First-principles data

| Formula | Symmetry | System | Theory | Remark | Result |
|---|---|---|---|---|---|
| (10-11)-oriented Ba2N surface | R-3m | 6.7 Å slab | hybrid DFT (HSE06) | - | density of states within about 0.2 eV of the Fermi level 0.390 states/eV per atom |
| (100)-oriented Pd7Pt3 surface | C2/m | 13.7 Å slab | EAM (force field) | - | surface energy 2.29 J/m² |
| (100)-oriented SbScY surface | P4/nmm | 8.6 Å slab | r2SCAN+SOC | - | surface energy 1.23 J/m² |
| Bi2OSr4 | P2_1/m | S on the O site (SO), 1/4 substitution | DFT (r2SCAN) | - | lattice constant a 7.257 Å; lattice constant b 7.443 Å; lattice constant c 9.909 Å; mean distance from the doped site to its 4 nearest neighbours 2.708 Å; change in volume per atom 3.377 % |
| Ge2Sn2Y3 | Cmcm | - | DFT (LDA) | doubtful: it includes the strain energy of another functional's geometry | energy of mixing from Y3Ge4 and Y3Sn4 in the Cmcm structure -2.368 meV/atom |
| F2MnSr2Te2 | P-4m2 | Cu on the Mn site (CuMn), 1/4 substitution | vdW-DF2 | doubtful: the moment doesn't fit the electron count, so bands are partly filled on this k-mesh | net spin moment of the cell 4.222 μB; largest spin moment on one atom 4.197 μB |
| SrCdNi6O8 | Pm-3 | - | PET-OMAD-S (machine-learned potential) | - | shear modulus (Hill average) 83.48 GPa; Young's modulus (Hill average) 218.7 GPa; highest zone-centre vibration of the computed cell 519.9 cm⁻¹; energy of mixing from CdNi3O4 and SrNi3O4 in the Pm-3n structure -3.354 meV/atom; Poisson's ratio (Hill average) 0.310; longitudinal speed of sound in a polycrystal 6.588 km/s |
| (010)-oriented BS2Se3Y6 surface | C2/m | 5.9 Å slab | hybrid DFT (HSE06) | doubtful: it includes the strain energy of another functional's geometry | surface energy 0.95 J/m² |
| (10-10)-oriented hcp Er surface | - | 6.1 Å slab | DFT-PBEsol | doubtful | density of states within about 0.2 eV of the Fermi level 8.212 states/eV per atom |
| ScSeS | P21 | - | DFT (r2SCAN) | - | shortest distance between two atoms 2.510 Å |
| Zn2SiF8 | C2/m | (001) surface, 8.5 Å film | hybrid DFT (HSE06) | - | theoretical smallest direct gap 7.278 eV |
| MnNa2Se4Sn | I-4 | Cr on the Mn site (CrMn), 1/4 substitution | DFT-PBEsol | - | net spin moment of the cell 1 μB; largest spin moment on one atom 4.148 μB |
| Ga7P2As4Sb | Cm | neutral As-on-Ga antisite (site 2 of 7), 42-atom cell, from the pure elements | DFT (r2SCAN) | - | formation energy 2.30 eV |
| TaW2SnS8 | P3m1 | neutral Ta-on-W antisite (site 2 of 2), 36-atom cell | r2SCAN+rVV10 | - | density of states within about 0.4 eV of the Fermi level 0.280 states/eV per atom |
| (100)-oriented Ag5SSe2 surface | Imm2 | 4.4 Å slab | DFT-PBEsol | doubtful: the cells may differ in a second way, such as a distortion that only some of them made, so their differences needn't come from the stated change | surface energy 0.16 J/m² |
| (001)-oriented CaMg4Pd2 surface | P4_2/mnm | 6.6 Å slab | hybrid DFT (HSE06) | doubtful: it includes the strain energy of another functional's geometry | surface energy 0.90 J/m² |